Formula; Symmetry; Functional; Remark; ΔHf [eV/atom]
Li3SeO4F; P-43m; MS2; doubtful: it includes the strain energy of another functional's geometry; -1.66
Al₄AsP₃; Pmm2; HSE; -; -0.70
Hf₂N₂Se; P6₃/mmc; GGA-PBEsol; -; -1.82
SiGe₅; P4̄m2; PET-OMAD-S (machine-learned potential); -; 0.01
Ga₂NiCo; P4/mmm; SevenNet-0 (machine-learned potential); -; -0.34
Ir₃Ru₃Ti₃CdMg₂; Imm2; HSE; -; -0.62
Al₂Cd₂S₂Se₃; P3̄m1; PBEsol+D3(BJ); -; -0.73
Ni₂PtMnN; P4/mmm; MACE-MPA-0 (machine-learned potential); -; -0.19
Au2CdSiSeTe3; Cm; HSE; -; -0.22
Ag₅Sr; P6/mmm; GGA-PBEsol; -; -0.18
SnCd₃SeTe₃; R3m; GGA-PBEsol; -; -0.29
SnTa₂Mg; P4/mmm; r²SCAN; -; 0.11
ZnPtLa₂Si₂; P6̄m2; r²SCAN; -; -0.97
GaAlTa₈Ge₂; P422; PET-MAD-S 1.6 (machine-learned potential); -; -0.33
SO₂ (sulfur(IV) oxide); Ima2; r²SCAN; -; -1.07
In2Al2P3Sb; R3m; HSE; -; -0.40
NbTaCN; Pmn2₁; r²SCAN; -; -0.96
Rh₂TaB₄; Immm; LAK; doubtful: it includes the strain energy of another functional's geometry; -0.51
InGaAl2Sb4; I-4; GGA-PBEsol; -; -0.10
SrBa₂NAs; P4/mmm; DFT-LDA; -; -1.10
Co₃Au₄; I4/mmm; SevenNet-l3i5 (machine-learned potential); -; 0.18
GaAlY₆CN; F4̄3m; MACE-MPA-0 (machine-learned potential); -; -0.74
WCdCa₂O₆; R3; r²SCAN+D3(BJ)-ATM; -; -2.65
P₂Se₃ (diphosphorus triselenide); P3̄m1; r²SCAN+D3(BJ); -; 0.08